First-principles data

At the HSE06 level, La2Fe2P2N (110) (space group C2/m) (10.4 Å thin film) shows a density of states within about 0.2 eV of the Fermi energy of 0.285 states/eV per atom.
At the HSE06 level, CoPdNi4 (space group P3m1) shows a density of states within about 0.2 eV of the Fermi energy of 0.414 states/eV per atom, a near-EF spin polarization of -44.48 % and a highest spin magnetic moment among all atomic sites of 1.968 μ_B.
According to BEEF-vdW, RuCuAl2 (110) (space group Fm-3m) (10.5 Å thin film) has a density of states within about 0.2 eV of the Fermi energy of 0.418 states/eV per atom.
At the HSE06 level, Rh4CoAl5 (space group P4/mmm) shows a density of states within about 0.2 eV of the Fermi energy of 0.195 states/eV per atom, a near-EF spin polarization of 46.38 % and a highest spin magnetic moment among all atomic sites of 1.285 μ_B.
At the PBEsol level, WMo2Ru3 (11-20) (space group P-6m2) (6.9 Å thin film) shows a density of states within about 0.2 eV of the Fermi energy of 1.154 states/eV per atom.
According to MS-PBEl, IrB2 (iridium diboride) (space group Pmmn) has a density of states within about 0.2 eV of the Fermi energy of 0.264 states/eV per atom.
At the PBEsol level, the (100) surface of YTi2Co2 (space group I4/mmm) (12.3 Å film) shows a density of states within about 0.2 eV of the Fermi energy of 1.064 states/eV per atom.
According to BEEF-vdW, Ru3Ir2Co (10-10) (space group P-3m1) (6.9 Å thin film) has a density of states within about 0.2 eV of the Fermi energy of 1.383 states/eV per atom, a near-EF spin polarization of -5.64 % and a highest spin magnetic moment among all atomic sites of 1.577 μ_B.
According to HSE12s, PtCu4 (space group I4/mmm) has a density of states within about 0.2 eV of the Fermi energy of 0.232 states/eV per atom.
At the r2SCAN level, the (010) surface of Pd2NiTe6 (space group C2/m) (4.0 Å film) shows a density of states within about 0.2 eV of the Fermi energy of 0.502 states/eV per atom.
According to LDA, La2BiS (space group R-3m) has a density of states within about 0.2 eV of the Fermi energy of 0.522 states/eV per atom and an average Fermi velocity of 4.336 10⁵ m/s.
At the LDA level, the (100) surface of Ni5In (space group Cmmm) (5.5 Å film) shows a density of states within about 0.2 eV of the Fermi energy of 1.688 states/eV per atom, a near-EF spin polarization of -56.73 % and a highest spin magnetic moment among all atomic sites of 0.509 μ_B.